First-principles data

r²SCAN run on Nd6 Pt23 U12 [P-3, No. 147] (remark: 4f moments left out) finished: net moment = 0.8 μB/atom